Computed values

Formula  Symmetry  System  Theory  Cu self-force constant along the softest principal axis [eV/Å²]  Intermediate principal on-site spring constant k_mid of copper [eV/Å²]  on-site IFC of Cu (stiffest axis) [eV/Å²]
MgO  Fm-3m  Cu on Mg's site, neutral, 1 unpaired electron  r²SCAN  10.0  10.0  13.4